First-principles data

crystal; space group; case; functional; remark; highest zone-center phonon frequency [cm⁻¹]
PbSrTeO6; #149; -; MACE-MPA-0 (machine-learned potential); without LO-TO splitting; 629
Na2Se5; #12; -; PET-MAD-S 1.6 (machine-learned potential); without LO-TO splitting; 260
FeKO3; #221; -; DFT-HSE06; without LO-TO splitting; 444
Ti3Ta5; #229; at the lattice parameters of Ta5W3; DFT-PBEsol; without LO-TO splitting; 224
BiTeF; #156; -; SevenNet-l3i5+D3(BJ) (machine-learned potential); without LO-TO splitting; 195
K3SbO4; #44; -; SevenNet-l3i5+D3(BJ) (machine-learned potential); without LO-TO splitting; 748
Co6FePt; #65; -; PET-OMat-S (machine-learned potential); without LO-TO splitting; 259
NbLa2LiO6; #14; -; SevenNet-0 (machine-learned potential); without LO-TO splitting; 670
CdPd2Y3; #123; -; SevenNet-0 (machine-learned potential); without LO-TO splitting; 162
C32H30O8S2; #2; external pressure of 0.5 GPa; rVV10; without LO-TO splitting; 3136
NiCo2W; #119; -; EAM (force field); without LO-TO splitting; 290
Sc2Zn2SiGe; P-6m2; -; PET-OMat-S (machine-learned potential); without LO-TO splitting; 322
Zr2Ba2S5; #123; -; SevenNet-0 (machine-learned potential); without LO-TO splitting; 375
Sn3Pd4Hf; #166; -; PET-OMAD-S (machine-learned potential); without LO-TO splitting; 170
zirconium silicon telluride; -; two-dimensional (2D) nanosheet, uniaxially strained by +3% along a shortest lattice vector; DFT-r2SCAN; without LO-TO splitting; 337
Pb2Li2Se3; #12; -; optB88-vdW; without LO-TO splitting; 374